First-principles data

[transition-state theory with Eckart tunneling on r2SCAN-D4//ωB97X-D3(BJ)] the gas-phase ligand exchange Cu(dmap)2 + AlH(CH3)2 → CuH(dmap) + Al(dmap)(CH3)2, dmap: 1-dimethylamino-2-propoxide (remark: not checked against measurements; in ωB97M-V at 300 °C it's limited by collisions, so only an upper bound; overstated, as the saddle lies below the reactants; the pair may be trapped as a complex): log10 of the rate constant in cm³ molecule⁻¹ s⁻¹ (100 °C, high-pressure limit) = -9.5, log10 of the rate constant in cm³ molecule⁻¹ s⁻¹ (200 °C, high-pressure limit) = -9.4, log10 of the rate constant in cm³ molecule⁻¹ s⁻¹ (300 °C, high-pressure limit) = -9.4, log10 of the rate constant in cm³ molecule⁻¹ s⁻¹ (400 °C, high-pressure limit) = -9.4
[transition-state theory with Eckart tunneling on PW6B95-D3(BJ)//ωB97X-D3(BJ)] gas-phase reaction Ru(C2H5)Cp(CO)2 + Si(OH)(NH2)3 → Ru(OSi(NH2)3)Cp(CO)2 + C2H6, second reactant: a molecular model of a silanol on nitride; surface modeled: silicon nitride (remark: not checked against measurements; another of the model's groups binds in the highest saddle, which may lie too low): log10 of the rate constant in cm³ molecule⁻¹ s⁻¹ (100 °C, high-pressure limit) = -38.3, log10 of the rate constant in cm³ molecule⁻¹ s⁻¹ (200 °C, high-pressure limit) = -34.0, log10 of the rate constant in cm³ molecule⁻¹ s⁻¹ (300 °C, high-pressure limit) = -31.1, log10 of the rate constant in cm³ molecule⁻¹ s⁻¹ (400 °C, high-pressure limit) = -29.1
[transition-state theory with Eckart tunneling on ωB97M-V//ωB97X-D3(BJ)] ligand-exchange pathway from Ti(CH3)Cl3 + SiH2I2 to Ti(CH3)Cl2I + SiH2ClI in the gas phase (remark: not checked against measurements): log10 of the rate constant in cm³ molecule⁻¹ s⁻¹ (100 °C, high-pressure limit) = -29.2, log10 of the rate constant in cm³ molecule⁻¹ s⁻¹ (200 °C, high-pressure limit) = -26.3, log10 of the rate constant in cm³ molecule⁻¹ s⁻¹ (300 °C, high-pressure limit) = -24.4, log10 of the rate constant in cm³ molecule⁻¹ s⁻¹ (400 °C, high-pressure limit) = -23.0
[transition-state theory with Eckart tunneling on PBE0-D3(BJ)//ωB97X-D3(BJ)] the gas-phase protolysis InCl3 + CH3C(O)OH → In(CH3C(O)O)Cl2 + HCl (remark: the same calculation in ωB97M-V missed its lab check on rates; overstated, as the saddle lies below the reactants): log10 of the rate constant in cm³ molecule⁻¹ s⁻¹ (100 °C, high-pressure limit) = -13.7, log10 of the rate constant in cm³ molecule⁻¹ s⁻¹ (200 °C, high-pressure limit) = -13.9, log10 of the rate constant in cm³ molecule⁻¹ s⁻¹ (300 °C, high-pressure limit) = -13.9, log10 of the rate constant in cm³ molecule⁻¹ s⁻¹ (400 °C, high-pressure limit) = -13.9
[transition-state theory with Eckart tunneling on ωB97M-V//ωB97X-D3(BJ)] gas-phase Rh(hfac)(CO)2 + HCl ⟶ RhCl(CO)2 + Hhfac, Hhfac: hexafluoroacetylacetone (enol), hfac: hexafluoroacetylacetonate (remark: this method missed its lab check on rates): log10 of the rate constant in cm³ molecule⁻¹ s⁻¹ (100 °C, high-pressure limit) = -20.8, log10 of the rate constant in cm³ molecule⁻¹ s⁻¹ (200 °C, high-pressure limit) = -19.1, log10 of the rate constant in cm³ molecule⁻¹ s⁻¹ (300 °C, high-pressure limit) = -18.0, log10 of the rate constant in cm³ molecule⁻¹ s⁻¹ (400 °C, high-pressure limit) = -17.1
[transition-state theory with Eckart tunneling on ωB97M-V//ωB97X-D3(BJ)] the gas-phase reaction Al(CH3)3 + Si(OH)3(Si(OH)3) → Al(Si(OH)3)(CH3)2 + Si(OH)3(CH3), second reactant: a molecular model of an oxygen vacancy, which is an Si-Si bond; surface modeled: silica (remark: not checked against measurements; the pair has a much lower bound form, so the molecule may stay on the site instead; another of the model's groups binds in the highest saddle, which may lie too low): log10 of the rate constant in cm³ molecule⁻¹ s⁻¹ (100 °C, high-pressure limit) = -21.5, log10 of the rate constant in cm³ molecule⁻¹ s⁻¹ (200 °C, high-pressure limit) = -20.6, log10 of the rate constant in cm³ molecule⁻¹ s⁻¹ (300 °C, high-pressure limit) = -20.0, log10 of the rate constant in cm³ molecule⁻¹ s⁻¹ (400 °C, high-pressure limit) = -19.5
[transition-state theory with Eckart tunneling on PW6B95-D3(BJ)//ωB97X-D3(BJ)] gas-phase abstraction Cu(hfac)(cod) + OH → Cu(cyclo[CH2CH2CHCHCH2CHCHCH])(hfac) + H2O, cod: 1,5-cyclooctadiene, hfac: hexafluoroacetylacetonate (remark: not checked against measurements; overstated, as the saddle lies below the reactants): log10 of the rate constant in cm³ molecule⁻¹ s⁻¹ (100 °C, high-pressure limit) = -9.3, log10 of the rate constant in cm³ molecule⁻¹ s⁻¹ (200 °C, high-pressure limit) = -9.2, log10 of the rate constant in cm³ molecule⁻¹ s⁻¹ (300 °C, high-pressure limit) = -9.3, log10 of the rate constant in cm³ molecule⁻¹ s⁻¹ (400 °C, high-pressure limit) = -9.5
[transition-state theory with Eckart tunneling on CCSD(T)//ωB97X-D3(BJ)] reaction of GeCl3F with HF to form GeCl2F2 and HCl in the gas phase (remark: the same calculation in ωB97M-V missed its lab check on rates; its basis overbinds saddles with such heavy atoms, so the barrier is probably too low): log10 of the rate constant in cm³ molecule⁻¹ s⁻¹ (100 °C, high-pressure limit) = -29.2, log10 of the rate constant in cm³ molecule⁻¹ s⁻¹ (200 °C, high-pressure limit) = -25.8, log10 of the rate constant in cm³ molecule⁻¹ s⁻¹ (300 °C, high-pressure limit) = -23.6, log10 of the rate constant in cm³ molecule⁻¹ s⁻¹ (400 °C, high-pressure limit) = -22.0
[transition-state theory with Eckart tunneling on PBE0-D3(BJ)//ωB97X-D3(BJ)] reaction of Ga(CH3O)2(CH3) with CH3OH to form Ga(CH3O)3 and CH4 in the gas phase (remark: the same calculation in ωB97M-V missed its lab check on rates): log10 of the rate constant in cm³ molecule⁻¹ s⁻¹ (100 °C, high-pressure limit) = -22.6, log10 of the rate constant in cm³ molecule⁻¹ s⁻¹ (200 °C, high-pressure limit) = -21.1, log10 of the rate constant in cm³ molecule⁻¹ s⁻¹ (300 °C, high-pressure limit) = -20.0, log10 of the rate constant in cm³ molecule⁻¹ s⁻¹ (400 °C, high-pressure limit) = -19.1
[transition-state theory with Eckart tunneling on ωB97M-V//ωB97X-D3(BJ)] vapor-phase conversion of PtF6 to Pt(N(CH3)2)F5 by ligand exchange with SiH3N(CH3)2 (byproduct SiH3F) (remark: not checked against measurements; in ωB97M-V at 300 °C it's limited by collisions, so only an upper bound; one step's saddle wasn't found in DFT; needs a change of spin, so may be far slower; overstated, as the saddle lies below the reactants; a path in another spin may be far faster; strong spin-orbit coupling is left out): log10 of the rate constant in cm³ molecule⁻¹ s⁻¹ (100 °C, triplet path, high-pressure limit) = -9.5, log10 of the rate constant in cm³ molecule⁻¹ s⁻¹ (200 °C, triplet path, high-pressure limit) = -9.5, log10 of the rate constant in cm³ molecule⁻¹ s⁻¹ (300 °C, triplet path, high-pressure limit) = -9.5, log10 of the rate constant in cm³ molecule⁻¹ s⁻¹ (400 °C, triplet path, high-pressure limit) = -9.4
[transition-state theory with Eckart tunneling on r2SCAN-D4//ωB97X-D3(BJ)] the gas-phase abstraction Hf(CH3O)4 + CH3 → Hf(CH3O)3(HCHO) + CH4 (remark: not checked against measurements): log10 of the rate constant in cm³ molecule⁻¹ s⁻¹ (100 °C, high-pressure limit) = -15.8, log10 of the rate constant in cm³ molecule⁻¹ s⁻¹ (200 °C, high-pressure limit) = -15.2, log10 of the rate constant in cm³ molecule⁻¹ s⁻¹ (300 °C, high-pressure limit) = -14.7, log10 of the rate constant in cm³ molecule⁻¹ s⁻¹ (400 °C, high-pressure limit) = -14.3
[transition-state theory with Eckart tunneling on PBE0-D3(BJ)//ωB97X-D3(BJ)] gas-phase reaction Si(OCH3)3(CH2CH2CH3) + cyclo[NHSiH2NHSiH2] → Si(OCH3)2(CH2CH2CH3)(NHSiH2NHSiH2OCH3), second reactant: a molecular model of a silazane ring of two Si; surface modeled: silicon nitride (remark: not checked against measurements; a structure keeps a stray imaginary mode; a lower saddle may exist): log10 of the rate constant in cm³ molecule⁻¹ s⁻¹ (100 °C, high-pressure limit) = -20.3, log10 of the rate constant in cm³ molecule⁻¹ s⁻¹ (200 °C, high-pressure limit) = -19.7, log10 of the rate constant in cm³ molecule⁻¹ s⁻¹ (300 °C, high-pressure limit) = -19.2, log10 of the rate constant in cm³ molecule⁻¹ s⁻¹ (400 °C, high-pressure limit) = -18.9
[transition-state theory with Eckart tunneling on ωB97M-V//ωB97X-D3(BJ)] gas-phase reaction Hf(MeCp)2(CH3)2 + SiH(NH2)3 → HfH(MeCp)(CH3)2 + Si(NH2)3(cyclo[C(CH3)CHCHCHCH]), second reactant: a molecular model of a hydride on nitride; surface modeled: silicon nitride (remark: not checked against measurements; another of the model's groups binds in the highest saddle, which may lie too low): log10 of the rate constant in cm³ molecule⁻¹ s⁻¹ (100 °C, high-pressure limit) = -40.4, log10 of the rate constant in cm³ molecule⁻¹ s⁻¹ (200 °C, high-pressure limit) = -35.5, log10 of the rate constant in cm³ molecule⁻¹ s⁻¹ (300 °C, high-pressure limit) = -32.3, log10 of the rate constant in cm³ molecule⁻¹ s⁻¹ (400 °C, high-pressure limit) = -30.0
[transition-state theory with Eckart tunneling on PBE0-D3(BJ)//ωB97X-D3(BJ)] gas-phase protolysis Ir(EtCp)(CO)2 + N2H4 → Ir(NH2NH)(CO)2 + EtCpH, EtCpH: 1-ethylcyclopentadiene (remark: the same calculation in ωB97M-V missed its lab check on rates): log10 of the rate constant in cm³ molecule⁻¹ s⁻¹ (100 °C, high-pressure limit) = -28.7, log10 of the rate constant in cm³ molecule⁻¹ s⁻¹ (200 °C, high-pressure limit) = -25.8, log10 of the rate constant in cm³ molecule⁻¹ s⁻¹ (300 °C, high-pressure limit) = -23.8, log10 of the rate constant in cm³ molecule⁻¹ s⁻¹ (400 °C, high-pressure limit) = -22.4
[transition-state theory with Eckart tunneling on ωB97M-V//ωB97X-D3(BJ)] gas-phase silylation Rh(Me-amd)(CO)2 + Si2H6 → Rh(SiH3)(CO)2 + SiH3N(C(CH3)(NCH3))(CH3), Me-amd: N,N'-dimethylacetamidinate (remark: not checked against measurements; another path may be far faster): log10 of the rate constant in cm³ molecule⁻¹ s⁻¹ (100 °C, high-pressure limit) = -21.3, log10 of the rate constant in cm³ molecule⁻¹ s⁻¹ (200 °C, high-pressure limit) = -20.0, log10 of the rate constant in cm³ molecule⁻¹ s⁻¹ (300 °C, high-pressure limit) = -19.1, log10 of the rate constant in cm³ molecule⁻¹ s⁻¹ (400 °C, high-pressure limit) = -18.4
[transition-state theory with Eckart tunneling on PBE0-D3(BJ)//ωB97X-D3(BJ)] the gas-phase protolysis Mo(CH2CHCH2)Cp(CO)2 + (CH3)2NNH2 → Mo(CH3N(CH3)NH)Cp(CO)2 + CH3CHCH2 (remark: the same calculation in ωB97M-V missed its lab check on rates): log10 of the rate constant in cm³ molecule⁻¹ s⁻¹ (100 °C, high-pressure limit) = -30.3, log10 of the rate constant in cm³ molecule⁻¹ s⁻¹ (200 °C, high-pressure limit) = -27.3, log10 of the rate constant in cm³ molecule⁻¹ s⁻¹ (300 °C, high-pressure limit) = -25.2, log10 of the rate constant in cm³ molecule⁻¹ s⁻¹ (400 °C, high-pressure limit) = -23.7
[transition-state theory with Eckart tunneling on PW6B95-D3(BJ)//ωB97X-D3(BJ)] vapor-phase conversion of WO2Cl2 and GeH3 into WO2Cl and GeH3Cl by an abstraction mechanism (remark: not checked against measurements; strong spin-orbit coupling is left out): log10 of the rate constant in cm³ molecule⁻¹ s⁻¹ (100 °C, high-pressure limit) = -15.0, log10 of the rate constant in cm³ molecule⁻¹ s⁻¹ (200 °C, high-pressure limit) = -14.7, log10 of the rate constant in cm³ molecule⁻¹ s⁻¹ (300 °C, high-pressure limit) = -14.4, log10 of the rate constant in cm³ molecule⁻¹ s⁻¹ (400 °C, high-pressure limit) = -14.3
[transition-state theory with Eckart tunneling on ωB97M-V//ωB97X-D3(BJ)] the gas-phase ligand exchange Ir(cod)Cp + AlH3 → IrH(cod) + AlH2Cp, cod: 1,5-cyclooctadiene (remark: not checked against measurements; in ωB97M-V at 300 °C it's limited by the products' separation, so only an upper bound; one step's saddle wasn't found in DFT): log10 of the rate constant in cm³ molecule⁻¹ s⁻¹ (100 °C, high-pressure limit) = -28.5, log10 of the rate constant in cm³ molecule⁻¹ s⁻¹ (200 °C, high-pressure limit) = -23.9, log10 of the rate constant in cm³ molecule⁻¹ s⁻¹ (300 °C, high-pressure limit) = -20.9, log10 of the rate constant in cm³ molecule⁻¹ s⁻¹ (400 °C, high-pressure limit) = -18.8
[transition-state theory with Eckart tunneling on PW6B95-D3(BJ)//ωB97X-D3(BJ)] reaction of AlH(CH3)Cl with H2 to form AlH2Cl and CH4 in the gas phase (remark: the same calculation in ωB97M-V missed its lab check on rates): log10 of the rate constant in cm³ molecule⁻¹ s⁻¹ (100 °C, high-pressure limit) = -28.8, log10 of the rate constant in cm³ molecule⁻¹ s⁻¹ (200 °C, high-pressure limit) = -25.5, log10 of the rate constant in cm³ molecule⁻¹ s⁻¹ (300 °C, high-pressure limit) = -23.2, log10 of the rate constant in cm³ molecule⁻¹ s⁻¹ (400 °C, high-pressure limit) = -21.6
[transition-state theory with Eckart tunneling on PBE0-D3(BJ)//ωB97X-D3(BJ)] gas-phase abstraction by CH3 from Ni(dmap)2, giving Ni(CH3N(CH3)CHCH(CH3)O)(dmap) and CH4, dmap: 1-dimethylamino-2-propoxide (remark: not checked against measurements): log10 of the rate constant in cm³ molecule⁻¹ s⁻¹ (100 °C, high-pressure limit) = -16.4, log10 of the rate constant in cm³ molecule⁻¹ s⁻¹ (200 °C, high-pressure limit) = -15.8, log10 of the rate constant in cm³ molecule⁻¹ s⁻¹ (300 °C, high-pressure limit) = -15.3, log10 of the rate constant in cm³ molecule⁻¹ s⁻¹ (400 °C, high-pressure limit) = -14.9
[transition-state theory with Eckart tunneling on PBE0-D3(BJ)//ωB97X-D3(BJ) (ωB97X-V for some structures)] the gas-phase oxidative addition Ru(PhEt) + H2S → RuH(PhEt)(SH), PhEt: ethylbenzene (remark: the same calculation in ωB97M-V missed its lab check on rates; in ωB97M-V at 300 °C it's limited by collisions, so only an upper bound; needs a change of spin, so may be far slower; overstated, as the saddle lies below the reactants; may be far slower at low pressure): log10 of the rate constant in cm³ molecule⁻¹ s⁻¹ (100 °C, triplet path, high-pressure limit) = -9.4, log10 of the rate constant in cm³ molecule⁻¹ s⁻¹ (200 °C, triplet path, high-pressure limit) = -9.3, log10 of the rate constant in cm³ molecule⁻¹ s⁻¹ (300 °C, triplet path, high-pressure limit) = -9.3, log10 of the rate constant in cm³ molecule⁻¹ s⁻¹ (400 °C, triplet path, high-pressure limit) = -9.3
[transition-state theory with Eckart tunneling on PW6B95-D3(BJ)//ωB97X-D3(BJ)] gas-phase metathesis (C5H5)2WH2 + BCl3 → (C5H5)2WHCl + BHCl2 (remark: not checked against measurements): log10 of the rate constant in cm³ molecule⁻¹ s⁻¹ (100 °C, high-pressure limit) = -21.3, log10 of the rate constant in cm³ molecule⁻¹ s⁻¹ (200 °C, high-pressure limit) = -20.0, log10 of the rate constant in cm³ molecule⁻¹ s⁻¹ (300 °C, high-pressure limit) = -19.2, log10 of the rate constant in cm³ molecule⁻¹ s⁻¹ (400 °C, high-pressure limit) = -18.6
[transition-state theory with Eckart tunneling on PBE0-D3(BJ)//ωB97X-D3(BJ)] insertion Si(CH3)4(g) + SiHCl(g) → CH3SiHClSi(CH3)2CH3(g) (remark: the same calculation in ωB97M-V missed its lab check on rates; may be far slower at low pressure): log10 of the rate constant in cm³ molecule⁻¹ s⁻¹ (100 °C, high-pressure limit) = -21.3, log10 of the rate constant in cm³ molecule⁻¹ s⁻¹ (200 °C, high-pressure limit) = -19.9, log10 of the rate constant in cm³ molecule⁻¹ s⁻¹ (300 °C, high-pressure limit) = -18.9, log10 of the rate constant in cm³ molecule⁻¹ s⁻¹ (400 °C, high-pressure limit) = -18.2
[transition-state theory with Eckart tunneling on PBE0-D3(BJ)//ωB97X-D3(BJ)] reaction of SiCl2(OH)2 with H2O to form SiCl(OH)3 and HCl in the gas phase (remark: the same calculation in ωB97M-V missed its lab check on rates; part of the path wasn't followed, so the barrier may be higher): log10 of the rate constant in cm³ molecule⁻¹ s⁻¹ (100 °C, high-pressure limit) = -21.7, log10 of the rate constant in cm³ molecule⁻¹ s⁻¹ (200 °C, high-pressure limit) = -20.2, log10 of the rate constant in cm³ molecule⁻¹ s⁻¹ (300 °C, high-pressure limit) = -19.2, log10 of the rate constant in cm³ molecule⁻¹ s⁻¹ (400 °C, high-pressure limit) = -18.4